Relaxed structures from a DFT study of In on Hf's site next to interstitial Cu in HfO2 (P21/c)

They can include metastable forms, forms that only their symmetry keeps from distorting, and reference structures, such as a clean host or a free molecule. Many lattices were held, and may come from another functional. Learned potentials proposed many of the starting structures, and made any amorphous part.

A supercell with the defect (1 Cu, 47 Hf, 1 In and 96 O atoms, charge +1, net moment 1 μB), relaxed in HSE06:
145
Lattice="-4.2489 10.3633 -5.2169 4.2489 10.3633 5.2169 11.0918 -5.1816 -5.2374" pbc="T T T"
In 7.512 5.38 -8.735
O 6.021 6.583 -7.847
O 6.555 3.789 -7.669
O 6.664 9.044 -7.725
O 8.475 0.872 -7.05
O 3.317 5.995 -7.003
O 8.481 11.239 -7.046
O 8.47 6.071 -6.945
Hf 5.089 10.15 -6.753
Hf 5.041 4.961 -6.702
Hf 7.304 2.373 -6.318
Hf 2.222 7.533 -6.309
Hf 7.282 7.577 -6.274
O 9.037 3.46 -6.082
O 9.014 -1.705 -6.037
O 3.887 3.44 -6.004
O 3.93 8.619 -6.042
O -1.205 8.713 -6.024
O 9.012 8.655 -6.021
O 10.795 -3.866 -5.384
O 5.749 1.259 -5.353
O 10.854 1.259 -5.351
O 10.857 6.445 -5.356
O 0.64 11.598 -5.364
O 10.855 11.618 -5.353
O 0.621 6.442 -5.335
O 5.722 6.428 -5.29
O 5.733 11.62 -5.342
O 1.129 9.094 -5.161
Cu -1.749 10.354 -5.202
O 6.208 3.922 -5.094
O 6.207 9.114 -5.103
O 8.066 1.74 -4.44
O 2.927 6.904 -4.412
O 8.023 6.936 -4.382
O -2.172 12.048 -4.441
O 2.931 12.093 -4.419
O 8.033 12.088 -4.429
Hf 9.783 2.822 -4.166
Hf 9.757 -2.38 -4.146
Hf 4.651 2.804 -4.144
Hf -0.406 7.928 -4.127
Hf 4.654 7.982 -4.129
Hf 9.761 7.994 -4.147
Hf -0.445 13.194 -4.137
Hf 4.659 13.168 -4.14
Hf 9.739 13.167 -4.147
Hf 6.93 0.218 -3.76
Hf 11.978 0.22 -3.703
Hf 1.773 5.384 -3.692
Hf 6.871 5.398 -3.691
Hf 11.994 5.402 -3.714
Hf 1.768 10.576 -3.704
Hf 6.869 10.58 -3.695
Hf 11.986 10.578 -3.719
Hf 6.872 15.753 -3.709
O -1.589 9.527 -3.485
O 8.627 -0.839 -3.447
O 3.482 4.31 -3.413
O 8.6 4.319 -3.441
O 3.474 9.494 -3.423
O 8.593 9.509 -3.428
O 3.476 14.677 -3.42
O 8.585 14.687 -3.418
O 5.34 1.315 -2.764
O 10.421 11.68 -2.752
O 10.417 1.348 -2.739
O 0.2 6.506 -2.721
O 5.298 6.511 -2.705
O 10.422 6.515 -2.744
O 0.192 11.704 -2.742
O 5.299 11.692 -2.725
O 5.3 16.873 -2.738
O 5.875 -1.376 -2.567
O 5.777 3.831 -2.495
O 0.662 3.86 -2.504
O 10.908 3.851 -2.524
O 0.666 9.016 -2.522
O 5.778 9.024 -2.499
O 10.904 9.026 -2.531
O 0.672 14.218 -2.503
O 5.78 14.195 -2.506
O 7.6 0.847 -1.821
O 2.497 6.042 -1.804
O 7.606 6.028 -1.801
O 12.728 6.058 -1.83
O 2.492 11.226 -1.817
O 7.607 11.23 -1.804
O 2.514 16.444 -1.813
Hf 4.438 -0.225 -1.668
O 2.535 0.816 -1.727
Hf 9.341 4.968 -1.552
Hf 9.336 10.15 -1.552
Hf -0.912 4.975 -1.525
Hf 4.219 4.964 -1.523
Hf 4.214 10.146 -1.533
Hf -0.898 10.182 -1.524
Hf -0.906 15.319 -1.523
Hf 4.225 15.328 -1.543
Hf 1.269 2.433 -1.092
Hf 6.471 2.386 -1.089
Hf 11.548 2.378 -1.104
Hf 6.44 7.549 -1.093
Hf 1.332 7.557 -1.082
Hf 11.558 7.564 -1.11
Hf 1.331 12.745 -1.089
Hf 6.425 12.725 -1.08
Hf 1.289 17.899 -1.087
O 3.034 3.45 -0.805
O 8.174 3.452 -0.819
O 13.262 3.466 -0.82
O 3.051 8.636 -0.806
O 8.166 8.628 -0.834
O 3.049 13.826 -0.812
O 4.873 6.433 -0.104
O 9.988 6.437 -0.14
O 4.873 11.607 -0.111
O 0.25 3.926 0.106
O 5.352 3.922 0.111
O 10.466 3.929 0.096
O 0.246 9.12 0.098
O 5.361 9.104 0.116
O 10.476 9.116 0.067
O 0.243 14.292 0.103
O 5.353 14.288 0.107
O 0.217 19.471 0.103
O 2.066 6.906 0.805
O 7.185 6.906 0.79
O 12.27 6.923 0.801
O 2.075 12.087 0.795
O 7.173 12.07 0.839
O 2.085 17.28 0.792
Hf 8.921 7.958 1.028
Hf 3.781 7.987 1.084
Hf 3.786 13.171 1.073
Hf 6.013 5.407 1.523
Hf 6.01 10.545 1.518
O 2.603 4.292 1.807
O 2.628 9.506 1.806
O 7.772 9.488 1.789
O 2.616 14.679 1.8
O 4.439 6.519 2.503
O 4.495 11.704 2.498
O 4.934 9.03 2.728
Hf 3.346 10.158 3.706
